Computed values

| compound | symmetry | system | theory | remark | defect formation enthalpy ΔHf [eV] |
|---|---|---|---|---|---|
| PtGaSi | P4/nmm | neutral Ga-on-Si antisite, 24-atom cell, from the pure elements | r2SCAN+D3(BJ)-ATM | - | -0.12 |
| orthorhombic GaTlO2 | Ima2 | neutral Ar at an interstitial site, 32-atom cell, from the pure elements | PBEsol | - | 3.63 |
| hexagonal InNb4SiC2 | P-6m2 | neutral Nb self-interstitial, 32-atom cell, from the pure elements | HSE06 | doubtful: it includes the strain energy of another functional's geometry | 1.47 |
| cubic GaIr7 | Fm-3m | neutral Ir on the Ga site, 32-atom cell, Ga-rich | HSE06 | doubtful: it includes the strain energy of another functional's geometry | 1.05 |
| tetragonal Mo2Ta | P4/mmm | neutral Mo-site vacancy (next to 10 Mo and 4 Ta), 24-atom cell, Ta-rich | r²SCAN | - | 3.51 |
| tetragonal Ga4Ti2Ca | I4/mmm | neutral Ti-site vacancy, 28-atom cell, from the pure elements | r2SCAN+rVV10 | - | 1.84 |
| orthorhombic ZnCd2S3 | Pmn21 | neutral Zn on the Cd site (site 2 of 2), 24-atom cell, from the pure elements | r²SCAN | - | -0.23 |
| triclinic Sn4InNi2Y4 | P-1 | neutral Y-site vacancy (16-fold site), 33-atom cell, from the pure elements | SOGGA11 | doubtful: it includes the strain energy of another functional's geometry | 3.11 |
| α-PbO2-type MnF2 | - | neutral Mn-site vacancy, 24-atom cell, F-rich | LDA | doubtful: it includes the strain energy of another functional's geometry | -5.02 |
| TiS2I2 | C2/m | neutral S vacancy (site 1 of 2), 30-atom cell, from the pure elements | rVV10 | - | 0.26 |
| Sc4InGeC2 | P-6m2 | neutral In-on-Sc antisite (site 1 of 2), 32-atom cell, from the pure elements | PET-OMat-S (machine-learned potential) | - | 2.43 |
| TiMoPd6 | Pmm2 | neutral Pd vacancy (site 3 of 4), 32-atom cell, from the pure elements | AM05 | doubtful: it includes the strain energy of another functional's geometry | 2.34 |
| CsAg3Se2 | C2/m | neutral Ag vacancy (next to 7 Ag and 3 Se), 36-atom cell, from the pure elements | MACE-MPA-0 (machine-learned potential) | - | 0.34 |
| monoclinic Sc4PSe2S | P2/m | neutral Se on the P site, 32-atom cell, from the pure elements | PET-MAD-S 1.6 (machine-learned potential) | - | 0.07 |
| trigonal Ga4Zr8CN3 | P-3m1 | neutral Zr-site vacancy (site 1 of 4), 48-atom cell, from the pure elements | PET-OMat-S (machine-learned potential) | - | 4.48 |
| trigonal Al3NiPtCoZr3 | P3 | neutral O at an interstitial site, 27-atom cell, from the pure elements | LDA | doubtful: it includes the strain energy of another functional's geometry | -3.01 |
| orthorhombic CuLaCaSSe2 | Cmcm | neutral S-site vacancy, 36-atom cell, from the pure elements | PBEsol | - | 4.24 |
| triclinic Cs2GeSe4 | P-1 | neutral Se-site vacancy (site 1 of 3), 28-atom cell, from the pure elements | PET-OMAD-S+D3(BJ) (machine-learned potential) | - | 1.23 |
| hexagonal W3V2N5 | P-6m2 | neutral vanadium on the W site (site 2 of 2), 40-atom cell, from the pure elements | r²SCAN | - | -2.83 |
| orthorhombic InSc2Mg | Pmmm | neutral Sc-site vacancy, 32-atom cell, from the pure elements | r²SCAN | - | 1.75 |
| monoclinic Al5TaTi4 | P2/m | neutral Ta on the Ti site (next to 8 Al and 4 Ti), 30-atom cell, from the pure elements | LDA | doubtful: it includes the strain energy of another functional's geometry | 0.35 |
| SnGeIn4Se8 | R3m | neutral Ge-on-Se antisite (next to 3 In and 1 Sn), 28-atom cell, from the pure elements | HSE06 | doubtful: it includes the strain energy of another functional's geometry | 0.96 |
| orthorhombic SnMgO2 | Aem2 | neutral Sn-site vacancy, 32-atom cell, from the pure elements | HSE06+D3(BJ) | doubtful: it includes the strain energy of another functional's geometry | 0.58 |
| NbSnPt2S8 | C2/m | neutral Sn-on-Pt antisite, 24-atom cell, from the pure elements | LDA | doubtful: it includes the strain energy of another functional's geometry | -0.27 |